Simulation summary

crystal, system, theory, remark, ground-state QTAIM charge of Ir [e], "Ir Bader charge (core-hole state, incl. hole charge) [e]"
"Ir(111), with a quarter layer of O in fcc hollows (2×2)", "surface Ir atom (bonded to O and 9 Ir, and to Si of the adsorbate; 1.2 Å below the adsorbate-free surface's top heavy atom) beside intact adsorbed SiHCl3, coverage 0.98 per nm²", r2SCAN on r2SCAN+rVV10 geometries, "partly dissociated, with a bond stretched by over 18%; at best metastable, as a reacted form is lower", -0.09, -0.23